orthorhombic Cs2NaInBi2 (#72) was studied in r2SCAN+rVV10, where its aa component of the lattice thermal conductivity tensor at 300 K (BTE with r2SCAN force constants) equals 0.95 W/(m·K), its r2SCAN lattice thermal conductivity κ_L in the b direction at 300 K from the phonon Boltzmann equation equals 0.51 W/(m·K), its c-axis lattice thermal conductivity at 300 K from the Boltzmann transport equation with r2SCAN equals 1.37 W/(m·K), its phonon mean-free-path at a normalised accumulated thermal conductivity of 0.5 at 300 K (Peierls–Boltzmann equation, r²SCAN) equals 18.5 nm, its κ_L (avg., isotopically pure, 300 K, r2SCAN-BTE) equals 0.94 W/(m·K) and its Γ_4ph/Γ_total of heat-carrying phonons at 300 K (r2SCAN, BTE) equals 12.0 %.
Within r2SCAN meta-GGA, triclinic LaNbO3(TeO3) (#2) is found to have an aa component of the lattice thermal conductivity tensor at 300 K (BTE with r2SCAN force constants) of 3.00 W/(m·K), a r2SCAN lattice thermal conductivity κ_L in the b direction at 300 K from the phonon Boltzmann equation of 3.76 W/(m·K), a c-axis lattice thermal conductivity at 300 K from the Boltzmann transport equation with r2SCAN of 2.35 W/(m·K), a phonon mean-free-path at a normalised accumulated thermal conductivity of 0.5 at 300 K (Peierls–Boltzmann equation, r²SCAN) of 26.6 nm, a κ_L (avg., isotopically pure, 300 K, r2SCAN-BTE) of 2.98 W/(m·K) and a Γ_4ph/Γ_total of heat-carrying phonons at 300 K (r2SCAN, BTE) of 6.3 %.
Within r2SCAN meta-GGA, monoclinic Be2Si2AsP3 (#5) is found to have an aa component of the lattice thermal conductivity tensor at 300 K (BTE with r2SCAN force constants) of 83.94 W/(m·K), a r2SCAN lattice thermal conductivity κ_L in the b direction at 300 K from the phonon Boltzmann equation of 80.34 W/(m·K), a c-axis lattice thermal conductivity at 300 K from the Boltzmann transport equation with r2SCAN of 84.93 W/(m·K), a phonon mean-free-path at a normalised accumulated thermal conductivity of 0.5 at 300 K (Peierls–Boltzmann equation, r²SCAN) of 561.8 nm, a κ_L (avg., isotopically pure, 300 K, r2SCAN-BTE) of 83.19 W/(m·K) and a Γ_4ph/Γ_total of heat-carrying phonons at 300 K (r2SCAN, BTE) of 5.0 %.
Within r2SCAN meta-GGA, orthorhombic CaMg4SnBi2 (#38) is found to have an aa component of the lattice thermal conductivity tensor at 300 K (BTE with r2SCAN force constants) of 1.77 W/(m·K), a r2SCAN lattice thermal conductivity κ_L in the b direction at 300 K from the phonon Boltzmann equation of 2.37 W/(m·K), a c-axis lattice thermal conductivity at 300 K from the Boltzmann transport equation with r2SCAN of 1.10 W/(m·K), a phonon mean-free-path at a normalised accumulated thermal conductivity of 0.5 at 300 K (Peierls–Boltzmann equation, r²SCAN) of 19.6 nm, a κ_L (avg., isotopically pure, 300 K, r2SCAN-BTE) of 1.77 W/(m·K) and a Γ_4ph/Γ_total of heat-carrying phonons at 300 K (r2SCAN, BTE) of 9.5 %.
tetragonal Cu2BeSiSe4 (#121) was studied in r2SCAN meta-GGA, where its aa component of the lattice thermal conductivity tensor at 300 K (BTE with r2SCAN force constants) equals 8.59 W/(m·K), its r2SCAN lattice thermal conductivity κ_L in the b direction at 300 K from the phonon Boltzmann equation equals 8.59 W/(m·K), its c-axis lattice thermal conductivity at 300 K from the Boltzmann transport equation with r2SCAN equals 6.84 W/(m·K), its phonon mean-free-path at a normalised accumulated thermal conductivity of 0.5 at 300 K (Peierls–Boltzmann equation, r²SCAN) equals 106.1 nm, its κ_L (avg., isotopically pure, 300 K, r2SCAN-BTE) equals 8.14 W/(m·K) and its Γ_4ph/Γ_total of heat-carrying phonons at 300 K (r2SCAN, BTE) equals 13.2 %.
monoclinic Mg2HgTe3 (#9) was studied in r2SCAN+rVV10, where its aa component of the lattice thermal conductivity tensor at 300 K (BTE with r2SCAN force constants) equals 1.24 W/(m·K), its r2SCAN lattice thermal conductivity κ_L in the b direction at 300 K from the phonon Boltzmann equation equals 1.01 W/(m·K), its c-axis lattice thermal conductivity at 300 K from the Boltzmann transport equation with r2SCAN equals 1.22 W/(m·K), its phonon mean-free-path at a normalised accumulated thermal conductivity of 0.5 at 300 K (Peierls–Boltzmann equation, r²SCAN) equals 76.3 nm, its κ_L (avg., isotopically pure, 300 K, r2SCAN-BTE) equals 1.18 W/(m·K) and its Γ_4ph/Γ_total of heat-carrying phonons at 300 K (r2SCAN, BTE) equals 25.5 %.
Within r2SCAN+rVV10, orthorhombic PbCdSiS4 (#40) is found to have an aa component of the lattice thermal conductivity tensor at 300 K (BTE with r2SCAN force constants) of 0.49 W/(m·K), a r2SCAN lattice thermal conductivity κ_L in the b direction at 300 K from the phonon Boltzmann equation of 0.56 W/(m·K), a c-axis lattice thermal conductivity at 300 K from the Boltzmann transport equation with r2SCAN of 0.69 W/(m·K), a phonon mean-free-path at a normalised accumulated thermal conductivity of 0.5 at 300 K (Peierls–Boltzmann equation, r²SCAN) of 13.6 nm, a κ_L (avg., isotopically pure, 300 K, r2SCAN-BTE) of 0.58 W/(m·K) and a Γ_4ph/Γ_total of heat-carrying phonons at 300 K (r2SCAN, BTE) of 21.9 %.
Within r2SCAN meta-GGA, quartz-type aluminum arsenate is found to have an aa component of the lattice thermal conductivity tensor at 300 K (BTE with r2SCAN force constants) of 3.41 W/(m·K), a r2SCAN lattice thermal conductivity κ_L in the b direction at 300 K from the phonon Boltzmann equation of 3.41 W/(m·K), a c-axis lattice thermal conductivity at 300 K from the Boltzmann transport equation with r2SCAN of 7.34 W/(m·K), a phonon mean-free-path at a normalised accumulated thermal conductivity of 0.5 at 300 K (Peierls–Boltzmann equation, r²SCAN) of 32.1 nm, a κ_L (avg., isotopically pure, 300 K, r2SCAN-BTE) of 4.72 W/(m·K) and a Γ_4ph/Γ_total of heat-carrying phonons at 300 K (r2SCAN, BTE) of 25.9 %.
monoclinic Cd3Zn17O20 (#6) was studied in r2SCAN meta-GGA, where its aa component of the lattice thermal conductivity tensor at 300 K (BTE with r2SCAN force constants) equals 9.55 W/(m·K), its r2SCAN lattice thermal conductivity κ_L in the b direction at 300 K from the phonon Boltzmann equation equals 9.87 W/(m·K), its c-axis lattice thermal conductivity at 300 K from the Boltzmann transport equation with r2SCAN equals 13.93 W/(m·K), its phonon mean-free-path at a normalised accumulated thermal conductivity of 0.5 at 300 K (Peierls–Boltzmann equation, r²SCAN) equals 76.3 nm, its κ_L (avg., isotopically pure, 300 K, r2SCAN-BTE) equals 11.74 W/(m·K) and its Γ_4ph/Γ_total of heat-carrying phonons at 300 K (r2SCAN, BTE) equals 10.5 %.
Within r2SCAN meta-GGA, triclinic LiLu2AgMg8S12 (#1) is found to have an aa component of the lattice thermal conductivity tensor at 300 K (BTE with r2SCAN force constants) of 1.43 W/(m·K), a r2SCAN lattice thermal conductivity κ_L in the b direction at 300 K from the phonon Boltzmann equation of 1.34 W/(m·K), a c-axis lattice thermal conductivity at 300 K from the Boltzmann transport equation with r2SCAN of 1.42 W/(m·K), a phonon mean-free-path at a normalised accumulated thermal conductivity of 0.5 at 300 K (Peierls–Boltzmann equation, r²SCAN) of 19.2 nm, a κ_L (avg., isotopically pure, 300 K, r2SCAN-BTE) of 1.39 W/(m·K) and a Γ_4ph/Γ_total of heat-carrying phonons at 300 K (r2SCAN, BTE) of 16.0 %.
InAl2F9 (P321) was studied in r2SCAN meta-GGA, where its aa component of the lattice thermal conductivity tensor at 300 K (BTE with r2SCAN force constants) equals 3.28 W/(m·K), its r2SCAN lattice thermal conductivity κ_L in the b direction at 300 K from the phonon Boltzmann equation equals 3.28 W/(m·K), its c-axis lattice thermal conductivity at 300 K from the Boltzmann transport equation with r2SCAN equals 5.18 W/(m·K), its phonon mean-free-path at a normalised accumulated thermal conductivity of 0.5 at 300 K (Peierls–Boltzmann equation, r²SCAN) equals 13.5 nm, its κ_L (avg., isotopically pure, 300 K, r2SCAN-BTE) equals 3.91 W/(m·K) and its Γ_4ph/Γ_total of heat-carrying phonons at 300 K (r2SCAN, BTE) equals 9.9 %.
tetragonal Cu2GaAlTe4 (#82) was studied in r2SCAN+rVV10, where its aa component of the lattice thermal conductivity tensor at 300 K (BTE with r2SCAN force constants) equals 12.19 W/(m·K), its r2SCAN lattice thermal conductivity κ_L in the b direction at 300 K from the phonon Boltzmann equation equals 12.19 W/(m·K), its c-axis lattice thermal conductivity at 300 K from the Boltzmann transport equation with r2SCAN equals 12.00 W/(m·K), its phonon mean-free-path at a normalised accumulated thermal conductivity of 0.5 at 300 K (Peierls–Boltzmann equation, r²SCAN) equals 272.1 nm, its κ_L (avg., isotopically pure, 300 K, r2SCAN-BTE) equals 12.38 W/(m·K) and its Γ_4ph/Γ_total of heat-carrying phonons at 300 K (r2SCAN, BTE) equals 16.3 %.
Within r2SCAN meta-GGA, LiSrAlF6 (P-31c) is found to have an aa component of the lattice thermal conductivity tensor at 300 K (BTE with r2SCAN force constants) of 2.32 W/(m·K), a r2SCAN lattice thermal conductivity κ_L in the b direction at 300 K from the phonon Boltzmann equation of 2.32 W/(m·K), a c-axis lattice thermal conductivity at 300 K from the Boltzmann transport equation with r2SCAN of 2.53 W/(m·K), a phonon mean-free-path at a normalised accumulated thermal conductivity of 0.5 at 300 K (Peierls–Boltzmann equation, r²SCAN) of 16.0 nm, a κ_L (avg., isotopically pure, 300 K, r2SCAN-BTE) of 2.39 W/(m·K) and a Γ_4ph/Γ_total of heat-carrying phonons at 300 K (r2SCAN, BTE) of 12.0 %. In the lab, it shows a thermal conductivity of 3.3 W/(m K) (trigonal, 300 K) and a thermal conductivity of 3.1 W/(m K) (single crystal, along c).
Within r2SCAN meta-GGA, orthorhombic gallium monoxide (#44) is found to have an aa component of the lattice thermal conductivity tensor at 300 K (BTE with r2SCAN force constants) of 43.22 W/(m·K), a r2SCAN lattice thermal conductivity κ_L in the b direction at 300 K from the phonon Boltzmann equation of 22.82 W/(m·K), a c-axis lattice thermal conductivity at 300 K from the Boltzmann transport equation with r2SCAN of 32.14 W/(m·K), a phonon mean-free-path at a normalised accumulated thermal conductivity of 0.5 at 300 K (Peierls–Boltzmann equation, r²SCAN) of 75.7 nm, a κ_L (avg., isotopically pure, 300 K, r2SCAN-BTE) of 33.33 W/(m·K) and a Γ_4ph/Γ_total of heat-carrying phonons at 300 K (r2SCAN, BTE) of 9.3 %.
diamond cubic silicon was studied in r2SCAN meta-GGA, where its aa component of the lattice thermal conductivity tensor at 300 K (BTE with r2SCAN force constants) equals 159.73 W/(m·K), its r2SCAN lattice thermal conductivity κ_L in the b direction at 300 K from the phonon Boltzmann equation equals 159.73 W/(m·K), its c-axis lattice thermal conductivity at 300 K from the Boltzmann transport equation with r2SCAN equals 159.73 W/(m·K), its phonon mean-free-path at a normalised accumulated thermal conductivity of 0.5 at 300 K (Peierls–Boltzmann equation, r²SCAN) equals 446.2 nm, its κ_L (avg., isotopically pure, 300 K, r2SCAN-BTE) equals 169.50 W/(m·K) and its Γ_4ph/Γ_total of heat-carrying phonons (r2SCAN, 300 K) equals 7 %. As measured, Si (Fd-3m) has a thermal conductivity of 150 W/(m K) (diamond cubic, 300 K) and a thermal conductivity of 1.57 W/(cm K), or 157 W/(m K) (rounded guide value).
Within r2SCAN+rVV10, monoclinic Se8S (#5) is found to have an aa component of the lattice thermal conductivity tensor at 300 K (BTE with r2SCAN force constants) of 0.68 W/(m·K), a r2SCAN lattice thermal conductivity κ_L in the b direction at 300 K from the phonon Boltzmann equation of 0.64 W/(m·K), a c-axis lattice thermal conductivity at 300 K from the Boltzmann transport equation with r2SCAN of 3.47 W/(m·K), a phonon mean-free-path at a normalised accumulated thermal conductivity of 0.5 at 300 K (Peierls–Boltzmann equation, r²SCAN) of 8.8 nm, a κ_L (avg., isotopically pure, 300 K, r2SCAN-BTE) of 1.62 W/(m·K) and a Γ_4ph/Γ_total of heat-carrying phonons at 300 K (r2SCAN, BTE) of 14.4 %.
trigonal NaGa3N3H (#156) was studied in r2SCAN meta-GGA, where its aa component of the lattice thermal conductivity tensor at 300 K (BTE with r2SCAN force constants) equals 42.51 W/(m·K), its r2SCAN lattice thermal conductivity κ_L in the b direction at 300 K from the phonon Boltzmann equation equals 42.51 W/(m·K), its c-axis lattice thermal conductivity at 300 K from the Boltzmann transport equation with r2SCAN equals 2.51 W/(m·K), its phonon mean-free-path at a normalised accumulated thermal conductivity of 0.5 at 300 K (Peierls–Boltzmann equation, r²SCAN) equals 48.8 nm, its κ_L (avg., isotopically pure, 300 K, r2SCAN-BTE) equals 30.82 W/(m·K) and its Γ_4ph/Γ_total of heat-carrying phonons at 300 K (r2SCAN, BTE) equals 10.4 %.
monoclinic Mg3SeS2 (#9) was studied in r2SCAN meta-GGA, where its aa component of the lattice thermal conductivity tensor at 300 K (BTE with r2SCAN force constants) equals 14.26 W/(m·K), its r2SCAN lattice thermal conductivity κ_L in the b direction at 300 K from the phonon Boltzmann equation equals 12.11 W/(m·K), its c-axis lattice thermal conductivity at 300 K from the Boltzmann transport equation with r2SCAN equals 14.34 W/(m·K), its phonon mean-free-path at a normalised accumulated thermal conductivity of 0.5 at 300 K (Peierls–Boltzmann equation, r²SCAN) equals 104.8 nm, its κ_L (avg., isotopically pure, 300 K, r2SCAN-BTE) equals 14.07 W/(m·K) and its Γ_4ph/Γ_total of heat-carrying phonons at 300 K (r2SCAN, BTE) equals 8.3 %.
Within r2SCAN+rVV10, monoclinic Cd2Sn2SbP3 (#5) is found to have an aa component of the lattice thermal conductivity tensor at 300 K (BTE with r2SCAN force constants) of 8.29 W/(m·K), a r2SCAN lattice thermal conductivity κ_L in the b direction at 300 K from the phonon Boltzmann equation of 7.62 W/(m·K), a c-axis lattice thermal conductivity at 300 K from the Boltzmann transport equation with r2SCAN of 9.09 W/(m·K), a phonon mean-free-path at a normalised accumulated thermal conductivity of 0.5 at 300 K (Peierls–Boltzmann equation, r²SCAN) of 261.2 nm, a κ_L (avg., isotopically pure, 300 K, r2SCAN-BTE) of 8.57 W/(m·K) and a Γ_4ph/Γ_total of heat-carrying phonons at 300 K (r2SCAN, BTE) of 15.5 %.
monoclinic GaAl3N4 (#8) was studied in r2SCAN meta-GGA, where its aa component of the lattice thermal conductivity tensor at 300 K (BTE with r2SCAN force constants) equals 126.48 W/(m·K), its r2SCAN lattice thermal conductivity κ_L in the b direction at 300 K from the phonon Boltzmann equation equals 173.15 W/(m·K), its c-axis lattice thermal conductivity at 300 K from the Boltzmann transport equation with r2SCAN equals 140.45 W/(m·K), its phonon mean-free-path at a normalised accumulated thermal conductivity of 0.5 at 300 K (Peierls–Boltzmann equation, r²SCAN) equals 569.5 nm, its κ_L (avg., isotopically pure, 300 K, r2SCAN-BTE) equals 150.92 W/(m·K) and its Γ_4ph/Γ_total of heat-carrying phonons at 300 K (r2SCAN, BTE) equals 1.9 %.
Within r2SCAN meta-GGA, orthorhombic Cs4Sn2Br3Cl9 (#38) is found to have an aa component of the lattice thermal conductivity tensor at 300 K (BTE with r2SCAN force constants) of 0.39 W/(m·K), a c-axis lattice thermal conductivity at 300 K from the Boltzmann transport equation with r2SCAN of 0.36 W/(m·K), a phonon mean-free-path at a normalised accumulated thermal conductivity of 0.5 at 300 K (Peierls–Boltzmann equation, r²SCAN) of 7.7 nm, a κ_L (avg., isotopically pure, 300 K, r2SCAN-BTE) of 0.37 W/(m·K), a Γ_4ph/Γ_total of heat-carrying phonons at 300 K (r2SCAN, BTE) of 20.5 % and a max. principal κ_L (300 K, BTE, r2SCAN) of 0.39 W/(m·K).
Within r2SCAN+rVV10, Sr2HgAs2 (Cmc21) is found to have an aa component of the lattice thermal conductivity tensor at 300 K (BTE with r2SCAN force constants) of 1.55 W/(m·K), a r2SCAN lattice thermal conductivity κ_L in the b direction at 300 K from the phonon Boltzmann equation of 0.82 W/(m·K), a c-axis lattice thermal conductivity at 300 K from the Boltzmann transport equation with r2SCAN of 1.14 W/(m·K), a phonon mean-free-path at a normalised accumulated thermal conductivity of 0.5 at 300 K (Peierls–Boltzmann equation, r²SCAN) of 29.9 nm, a κ_L (avg., isotopically pure, 300 K, r2SCAN-BTE) of 1.17 W/(m·K) and a Γ_4ph/Γ_total of heat-carrying phonons at 300 K (r2SCAN, BTE) of 8.4 %.
Within r2SCAN meta-GGA, Bi3InTa4O16 (P1) is found to have an aa component of the lattice thermal conductivity tensor at 300 K (BTE with r2SCAN force constants) of 1.83 W/(m·K), a r2SCAN lattice thermal conductivity κ_L in the b direction at 300 K from the phonon Boltzmann equation of 1.87 W/(m·K), a c-axis lattice thermal conductivity at 300 K from the Boltzmann transport equation with r2SCAN of 1.57 W/(m·K), a phonon mean-free-path at a normalised accumulated thermal conductivity of 0.5 at 300 K (Peierls–Boltzmann equation, r²SCAN) of 12.5 nm, a κ_L (avg., isotopically pure, 300 K, r2SCAN-BTE) of 1.75 W/(m·K) and a Γ_4ph/Γ_total of heat-carrying phonons at 300 K (r2SCAN, BTE) of 13.0 %.
Within r2SCAN meta-GGA, triclinic BiZrO4 (#2) is found to have an aa component of the lattice thermal conductivity tensor at 300 K (BTE with r2SCAN force constants) of 2.50 W/(m·K), a r2SCAN lattice thermal conductivity κ_L in the b direction at 300 K from the phonon Boltzmann equation of 2.34 W/(m·K), a c-axis lattice thermal conductivity at 300 K from the Boltzmann transport equation with r2SCAN of 2.19 W/(m·K), a phonon mean-free-path at a normalised accumulated thermal conductivity of 0.5 at 300 K (Peierls–Boltzmann equation, r²SCAN) of 20.7 nm, a κ_L (avg., isotopically pure, 300 K, r2SCAN-BTE) of 2.35 W/(m·K) and a Γ_4ph/Γ_total of heat-carrying phonons at 300 K (r2SCAN, BTE) of 7.5 %.